According to DFT (PBEsol), the band of the Ti-Cl stretch of Cl bonded to Ti (one mode per cell) at the reacting site after the step TiCl4 → TiCl3* + Cl* on Ru(0001), with a quarter layer of O in hcp hollows (2×2) (1.0 nm² cell) (remark: not checked against measurements; the product may have lower forms) has an infrared intensity (per cell, field normal to the surface) of 39 km/mol.
According to DFT (PBEsol), the band of the rock of CH2 bonded to two C (the lower in wavenumber of 2 such; one mode per cell) at the reacting site after the step Ru(chd)(CO)3 → Ru(chd)(CO)2* + CO (chd = 1,3-cyclohexadiene) on (0001)-oriented α-Al2O3 with a hydroxylated surface (15.3 bridging OH sites/nm²) (1.4 nm² surface cell) (remark: not checked against measurements; the product may have lower forms) has an infrared intensity (per cell, field normal to the surface) of 0.3 km/mol.